We ran DFT-PBEsol on MgTiRhGa [F-43m, no. 216] and found that its lowest optical phonon at the zone centre (negative if imaginary) is 168.1 cm⁻¹, its mean electronic relative permittivity is 23.51, its long-wavelength refractive index (mean over directions) is 4.848 and its birefringence (extraordinary less ordinary index) is 0.000.

We ran DFT-r2SCAN on LaLuCN2O2 [P3m1] and found that its lowest optical phonon at the zone centre (negative if imaginary) is 81.30 cm⁻¹.

When Hf2ZrCN2 [P3m1, no. 156] (+1.5% uniaxial strain parallel to [11-20]) is calculated with SevenNet-l3i5 (machine-learned potential), the lowest optical phonon at the zone centre (negative if imaginary) is 84.43 cm⁻¹.

We ran DFT-HSE06 on BaAg2Si2 [I4/mmm] and found that its lowest optical phonon at the zone centre (negative if imaginary) is 72.48 cm⁻¹.

When α-N [Pa-3, no. 205] (under 3 GPa) is calculated with r2SCAN+D3(BJ) (remark: doubtful: the result may have an error that comes from the set-up or the analysis), the lowest optical phonon at the zone centre (negative if imaginary) is 51.87 cm⁻¹.

We ran SevenNet-l3i5 (machine-learned potential) on Mg2ZrO4 [Pbam, no. 55] and found that its lowest optical phonon at the zone centre (negative if imaginary) is -74.13 cm⁻¹.

We ran DFT-HSE06 on LaZrAs2 [R-3m] and found that its lowest optical phonon at the zone centre (negative if imaginary) is 116.3 cm⁻¹.

When HfCuP [P-6m2, no. 187] is calculated with MACE-MPA-0 (machine-learned potential), the lowest optical phonon at the zone centre (negative if imaginary) is 55.38 cm⁻¹.

We ran DFT-r2SCAN on RbYTe2 [P63/mmc, no. 194] and found that its lowest optical phonon at the zone centre (negative if imaginary) is 29.27 cm⁻¹, its mean lattice thermal conductivity at 300 K is 2.443 W/(m K), its lattice thermal conductivity across the c axis at 300 K is 2.900 W/(m K), its lattice thermal conductivity along the c axis at 300 K is 1.529 W/(m K) and its mean lattice thermal conductivity at 300 K with a single isotope of each element is 2.469 W/(m K).

When CaCu4As2 [R-3m, no. 166] is calculated with DFT-PBEsol, the lowest optical phonon at the zone centre (negative if imaginary) is 70.62 cm⁻¹.

When Nb2MoCo [P4/mmm, no. 123] is calculated with DFT-PBEsol, the lowest optical phonon at the zone centre (negative if imaginary) is 113.5 cm⁻¹.

When CdCN2 [I-42d, no. 122] ((100)-plane biaxial strain: -0.75%) is calculated with DFT-HSE06, the lowest optical phonon at the zone centre (negative if imaginary) is 32.27 cm⁻¹.

When Li4H2O2BrCl [Pm, no. 6] is calculated with DFT-r2SCAN, the lowest optical phonon at the zone centre (negative if imaginary) is 63.65 cm⁻¹, the mean electronic relative permittivity is 2.779 and the long-wavelength refractive index (mean over directions) is 1.667.

When HfPtCuZn [F-43m, no. 216] (lattice parameters set to TaPtCuZn values) is calculated with DFT-HSE06, the lowest optical phonon at the zone centre (negative if imaginary) is 113.6 cm⁻¹.

We ran DFT-r2SCAN on SrCa2F6 [P-31m, no. 162] ((0001)-plane biaxial strain: -0.8%) and found that its lowest optical phonon at the zone centre (negative if imaginary) is 68.84 cm⁻¹.

When ZrNiCuSi2 [I-4m2] (-2.4% uniaxial strain along [100]) is calculated with DFT-PBEsol, the lowest optical phonon at the zone centre (negative if imaginary) is 169.3 cm⁻¹.

When Li2ClBr [P-4m2] (at 1 GPa) is calculated with r2SCAN+D3(BJ), the lowest optical phonon at the zone centre (negative if imaginary) is 86.72 cm⁻¹, the mean electronic relative permittivity is 2.609, the long-wavelength refractive index (mean over directions) is 1.615 and the birefringence (extraordinary less ordinary index) is -0.001.

We ran DFT-HSE06 on Ti2Se [P63/mmc, no. 194] ((0001)-plane biaxial strain: -1.2%) and found that its lowest optical phonon at the zone centre (negative if imaginary) is 105.6 cm⁻¹.

We ran PET-OMat-S (machine-learned potential) on Sr2MnSO6 [Fm-3m] (remark: not the ground state) and found that its lowest optical phonon at the zone centre (negative if imaginary) is 68.79 cm⁻¹.

When BaSrLi [I4mm] is calculated with DFT-PBEsol, the lowest optical phonon at the zone centre (negative if imaginary) is 60.50 cm⁻¹, the resistivity from phonons at 300 K (in the basal plane) is 41.56 μΩ cm, the resistivity from phonons at 300 K (along c) is 77.01 μΩ cm, the electron-phonon coupling constant λ is 0.313 and the electrons' mean free path at 300 K is 5.685 nm.

When ScF3 [Pm-3m, no. 221] is calculated with DFT (LDA), the lowest optical phonon at the zone centre (negative if imaginary) is 124.0 cm⁻¹, the mean electronic relative permittivity is 2.276, the long-wavelength refractive index (mean over directions) is 1.509 and the birefringence (extraordinary less ordinary index) is 0.000. When it is measured, the refractive index is 1.401 (at 589 nm, only one index listed).

We ran DFT (LDA) on Sc2PbS4 [R-3m, no. 166] and found that its lowest optical phonon at the zone centre (negative if imaginary) is 21.19 cm⁻¹.

When InAsO4 [I41/a] is calculated with SevenNet-l3i5 (machine-learned potential), the lowest optical phonon at the zone centre (negative if imaginary) is 98.67 cm⁻¹.

We ran DFT-PBEsol on In4GaAs3Sb2 [R3m, no. 160] (under 1.5 GPa) and found that its lowest optical phonon at the zone centre (negative if imaginary) is 24.61 cm⁻¹.

We ran PBEsol+D3 on InSe [R-3m] and found that its lowest optical phonon at the zone centre (negative if imaginary) is 40.72 cm⁻¹.

When Sn11C [P3m1, no. 156] is calculated with DFT-r2SCAN, the lowest optical phonon at the zone centre (negative if imaginary) is 23.82 cm⁻¹.

When ZrTaW2Si2 [Fmm2, no. 42] is calculated with PET-OMat-S (machine-learned potential), the lowest optical phonon at the zone centre (negative if imaginary) is 89.11 cm⁻¹.

When AgHgBiF6 [P3, no. 143] is calculated with DFT-r2SCAN, the lowest optical phonon at the zone centre (negative if imaginary) is 19.76 cm⁻¹, the mean electronic relative permittivity is 3.581 and the long-wavelength refractive index (mean over directions) is 1.892.

When LaCdAsO [P4/nmm, no. 129] is calculated with DFT (LDA), the lowest optical phonon at the zone centre (negative if imaginary) is 58.05 cm⁻¹.

We ran DFT-PBEsol on Mg4LaCd [P4/mmm, no. 123] and found that its lowest optical phonon at the zone centre (negative if imaginary) is 64.27 cm⁻¹.

When NbTiGe [P-62m, no. 189] is calculated with MACE-MPA-0 (machine-learned potential), the lowest optical phonon at the zone centre (negative if imaginary) is 124.9 cm⁻¹.

We ran PBE0 on In3Al2P3As2 [R3m, no. 160] (under 6 GPa) and found that its lowest optical phonon at the zone centre (negative if imaginary) is 35.34 cm⁻¹.